Compound & Symmetry & Method & Heat of formation [eV atom⁻¹] \\
\hline
strontium gallium telluride SrGa$_2$Te$_4$ & I422 & r²SCAN & -0.9 \\